Computed values

Q: What does HSE06 hybrid DFT give for orthorhombic Ti$_3$Ta (Cmcm, no. 63)?
A: The D(E) averaged from about 0.2 eV below to about 0.2 eV above E$_F$ is 0.574 states/eV per atom.

Task: estimate the GGA-PBEsol result for hexagonal HfV$_3$B$_8$ (P6/mmm, no. 191).
Answer: enthalpy of formation -0.85 eV/atom

Task: estimate the r2SCAN+D3(BJ) result for hexagonal YFI$_2$ (P6$_3$/mmc, no. 194) (under biaxial strain of +3% in the (11$\bar{2}$0) plane).
Answer: atomic volume 29.5 Å3/atom

Q: What does MACE-MPA-0 (machine-learned potential) give for W2Ni6MgZn3 (I4mm)?
A: The atomic volume is 12.8 Å3/atom.

Task: estimate the GGA-PBEsol result for O3-type sodium cobalt oxide (under biaxial strain of +2% in the (0001) plane).
Answer: atomic volume 9.6 Å3/atom

Task: estimate the rVV10 result for trigonal vanadium ditelluride (P$\bar{3}$m1, no. 164).
Answer: a-axis length 3.751 Å, lattice parameter c 6.541 Å, crystal density 6.376 g/cm^3 and mean distance to the closest neighbouring atom 2.742 Å
Measurements on VTe2 (P-3m1) find a = 3.689, c = 6.405 Å (CdI2 type).

Task: estimate the MS0 result for Ta4W2Ti3 (P-3m1) (on the lattice of Ta4W2Mo3).
Answer: theoretical bandgap 0.00 eV

Task: estimate the DFT-LDA result for HfMoGe4 (C2/m) (remark: doubtful: it includes the strain energy of another functional's geometry).
Answer: enthalpy of formation -0.31 eV/atom